Cu2AlTeSe2 in Cm, N replacing Te (N_Te), 1 in 6 by DFT (PBEsol) → density of states within about 0.4 eV of the Fermi energy 0.538 states/eV per atom
CaZnIn5 in P4/mmm by optB88-vdW → density of states within about 0.4 eV of the Fermi energy 0.428 states/eV per atom
Ta2WGe6 in C222 by r²SCAN+rVV10 → density of states within about 0.4 eV of the Fermi energy 0.292 states/eV per atom
HfTiRh6In4 in Amm2 by BLYP → density of states within about 0.4 eV of the Fermi energy 0.514 states/eV per atom
MgPd2Cu in I4/mmm, Pt replacing Pd (Pt_Pd) (site 1 of 2), 1 in 16 by hybrid DFT (HSE06) → density of states within about 0.4 eV of the Fermi energy 0.180 states/eV per atom
Sn2SeSTe2 in Pm by vdW-DF3-opt2 → density of states within about 0.4 eV of the Fermi energy 0.295 states/eV per atom
Ti4Ni3 in R-3 by DFT (PBEsol) → density of states within about 0.4 eV of the Fermi energy 1.328 states/eV per atom
Ga4Al4N7As in Cm, neutral N vacancy (V_N) (site 2 of 7), 32-atom cell by DFT (r2SCAN) → density of states within about 0.4 eV of the Fermi energy 0.073 states/eV per atom
Ba5Pd2Bi in Fmmm, neutral Pd self-interstitial (Pd_i), 32-atom cell by BLYP → density of states within about 0.4 eV of the Fermi energy 0.727 states/eV per atom
Ca5Zn2Al in Fmmm, neutral Al vacancy, 32-atom cell by optB88-vdW → density of states within about 0.4 eV of the Fermi energy 0.925 states/eV per atom
Ti5Te4 in I4/m, Zr replacing Ti (Zr_Ti) (7-fold site), 1 in 15 by DFT (PBEsol) → density of states within about 0.4 eV of the Fermi energy 0.822 states/eV per atom
Ti4N3 in Cmmm, neutral Ti interstitial, 28-atom cell by rev-vdW-DF2 → density of states within about 0.4 eV of the Fermi energy 0.502 states/eV per atom
Au2In3Sn in P-4m2 by DFT (PBEsol) → density of states within about 0.4 eV of the Fermi energy 0.344 states/eV per atom
Hf4Co7Si6 in Im-3m, Al substituting for Co (6-fold site), 1 in 14 by vdW-DF-cx → density of states within about 0.4 eV of the Fermi energy 0.580 states/eV per atom
RuNi2Al3 in P-3m1 by hybrid DFT (HSE06) → density of states within about 0.4 eV of the Fermi energy 0.381 states/eV per atom
MgRuCoSi in F-43m by HSEsol → density of states within about 0.4 eV of the Fermi energy 0.253 states/eV per atom
Mg3Ag4Al in R-3m by hybrid DFT (HSE06) → density of states within about 0.4 eV of the Fermi energy 0.230 states/eV per atom
Pd2CuIn in P4/mmm, neutral Cu vacancy (V_Cu), 32-atom cell by DFT (PBEsol) → density of states within about 0.4 eV of the Fermi energy 0.266 states/eV per atom
Y7Au2Te2 in Imm2, Al substituting for Au, 1 in 6 by DFT (r2SCAN) → density of states within about 0.4 eV of the Fermi energy 0.853 states/eV per atom
Sr2Ir4SnSb3 in P-4m2, neutral Sb-on-Ir antisite (site 3 of 3), 30-atom cell by r²SCAN+SOC → density of states within about 0.4 eV of the Fermi energy 0.505 states/eV per atom
HfSnSe2Te2 in P3m1, I replacing Te (I_Te) (next to 3 Sn), 1 in 8 by mBEEF → density of states within about 0.4 eV of the Fermi energy 0.226 states/eV per atom
TaS2 in R-3m by vdW-DF-cx → density of states within about 0.4 eV of the Fermi energy 0.448 states/eV per atom
SrLa5Au6 in C2/m, Ag replacing Au (Ag_Au) (next to 6 Au, 6 La and 2 Sr), 1 in 18 by DFT (r2SCAN) → density of states within about 0.4 eV of the Fermi energy 0.765 states/eV per atom
CaRhGa3 in I4mm, Al replacing Ga (Al_Ga) (8-fold site), 1 in 15 by DFT (r2SCAN) → density of states within about 0.4 eV of the Fermi energy 0.447 states/eV per atom
Mo3Si5C8 in R3m, P replacing Si (P_Si) (site 4 of 5), 5% P by DFT (PBEsol) → density of states within about 0.4 eV of the Fermi energy 0.387 states/eV per atom
Sr3RhN3 in P63/m, Ga replacing Rh (Ga_Rh), 1 in 4 by DFT (r2SCAN) → density of states within about 0.4 eV of the Fermi energy 0.529 states/eV per atom
Rh5PtAl6 in Cmmm by hybrid DFT (HSE06) → density of states within about 0.4 eV of the Fermi energy 0.231 states/eV per atom
TiTa3Mn8 in P3m1, Zr replacing Ta (Zr_Ta) (next to 12 Mn, 3 Ta and 1 Ti), 1 in 9 by DFT (r2SCAN) → density of states within about 0.4 eV of the Fermi energy 0.822 states/eV per atom, spin polarisation in the vicinity of the Fermi level 31.86 %, largest atomic spin magnetic moment 1.565 Bohr magnetons
YPd4Au3 in Pmma, Fe replacing Pd (Fe_Pd) (site 1 of 2), 1 in 16 by hybrid DFT (HSE06) → density of states within about 0.4 eV of the Fermi energy 0.258 states/eV per atom, spin polarisation in the vicinity of the Fermi level -5.99 %, M_tot per cell 3.744 Bohr magnetons, largest atomic spin magnetic moment 3.596 Bohr magnetons
ZrIr2Zn in Fm-3m, neutral Zn antisite on the Ir site (Zn_Ir), 32-atom cell by DFT (PBEsol) → density of states within about 0.4 eV of the Fermi energy 0.259 states/eV per atom
Mg3Zr in P4/mmm by DFT-LDA → density of states within about 0.4 eV of the Fermi energy 0.631 states/eV per atom
Mg15Sc in P-6m2 by DFT (r2SCAN) → density of states within about 0.4 eV of the Fermi energy 0.457 states/eV per atom